Computed values

Compound, Space group, Method, Result
C13H10O5, P-1, r²SCAN+rVV10, number of 2p electrons per carbon atom in filled states 2.6; centre of gravity of the occupied C 2p states with respect to the top of the valence band -5.01 eV; number of 1s electrons per hydrogen atom in filled states 0.6; centre of gravity of the occupied H 1s states with respect to the top of the valence band -5.58 eV; number of 2p electrons per oxygen atom in filled states 4.5; centre of gravity of the occupied O 2p states with respect to the top of the valence band -3.82 eV
Sr2TmSbO6, P21/c, r²SCAN, average net Bader charge per Sr atom 1.62 e; average net Bader charge per Tm atom 2.18 e; average net Bader charge per Sb atom 3.06 e; average net Bader charge per O atom -1.41 e